| formula | symmetry | system | method | remark | magnetic moment [μB/atom] |
|---|---|---|---|---|---|
| Nb11Ta | - | (001)-oriented slab, ≈15 Å thick, Nb → Cr substitution at the outermost Nb sites | HSEsol | - | 0.54 |
| MnBaAs2O8 | C2/m, no. 12 | - | r2SCAN+rVV10 | not the ground state | 0.25 |
| MnYC2 | P6_3/mmc, no. 194 | (11-20) face, t_film = 5.0 Å | HSE | doubtful: the cells may differ in a second way, such as a distortion that only some of them made, so their differences needn't come from the stated change | 0.69 |
| Cu2Ni3Co2 | I4mm, no. 107 | (100) face, t_film = 4.9 Å | r²SCAN | - | 0.87 |